Crystal	Space group	System	Theory	Remark	Energy barrier for dissociating gaseous H2O on the surface (r²SCAN) [eV]
Ti3N2	R-3c	(01-12) surface	r²SCAN	on (01−12), with the saddle 0.68 eV below the gas	0.00
Fe8Co(110)	I4/mmm, #139	-	r²SCAN	on the Fe side of (110), with the saddle 0.09 eV below the gas	0.00